Computed values

According to MS-PBEl, KP (P212121) (remark: doubtful: it includes the strain energy of another functional's geometry) has an enthalpy of formation of -0.44 eV/atom. At the rev-vdW-DF2 level, monoclinic ordered Al$_{0.125}$In$_{0.625}$Ga$_{0.25}$Te$_{0.25}$Se$_{0.75}$ (Pm, #6) shows an enthalpy of formation of -0.45 eV/atom. At the OFR2 level, Rb3Ag3As2 (R-3m) shows an enthalpy of formation of -0.37 eV/atom. According to optPBE-vdW, Pb6STe5 (P-3m1) (remark: doubtful: it includes the strain energy of another functional's geometry) has an enthalpy of formation of -0.46 eV/atom. At the PET-OMat-S (machine-learned potential) level, hexagonal GaAlZr$_6$P (P$\bar{6}$, #174) shows an enthalpy of formation of -0.66 eV/atom. According to r²SCAN-L, monoclinic PtHf$_2$TiSe$_8$ (P2/m, #10) (remark: doubtful: it includes the strain energy of another functional's geometry) has an enthalpy of formation of -1.11 eV/atom. At the DFT (LDA) level, rhombohedral ordered AlP$_{0.2}$Sb$_{0.8}$ (R3m, #160) (remark: doubtful: it includes the strain energy of another functional's geometry) shows an enthalpy of formation of -0.20 eV/atom. According to DFT-r2SCAN, rhombohedral AlGa$_2$La$_4$ (R$\bar{3}$m, #166) has an enthalpy of formation of -0.44 eV/atom. At the revTPSS level, orthorhombic SnAg$_2$S$_2$Se (Cmc2$_1$, #36) (remark: doubtful: it includes the strain energy of another functional's geometry) shows an enthalpy of formation of -0.16 eV/atom. At the r²SCAN-L level, tetragonal Cu$_2$Pt$_3$Mo (P4/mmm, #123) (remark: doubtful: it includes the strain energy of another functional's geometry) shows an enthalpy of formation of -0.22 eV/atom. At the PET-MAD-S 1.6 (machine-learned potential) level, orthorhombic BaTeS$_3$ (Pnma, #62) shows an enthalpy of formation of -1.13 eV/atom. At the DFT-PBEsol level, Ti9AlGa5 (Cm) shows an enthalpy of formation of -0.39 eV/atom. According to HSE06+D3(BJ), monoclinic Ti$_2$TaHfSe$_8$ (Cm, #8) (remark: doubtful: it includes the strain energy of another functional's geometry) has an enthalpy of formation of -1.21 eV/atom. At the DFT-r2SCAN level, magnesium metasilicate post-perovskite (Cmcm, #63) shows an enthalpy of formation of -2.87 eV/atom. As measured, MgSiO3 (phase not stated) has a formation enthalpy of -370.2 kcal/mol, or -3.211 eV/atom (298 K). According to r²SCAN+rVV10, monoclinic ordered Mg$_{0.5}$Cd$_{0.5}$Se$_{0.75}$Te$_{0.25}$ (C2, #5) (remark: doubtful: it includes the strain energy of another functional's geometry) has an enthalpy of formation of -1.00 eV/atom. At the DFT-PBEsol level, orthorhombic PtNiNb (Pmmn, #59) shows an enthalpy of formation of -0.50 eV/atom.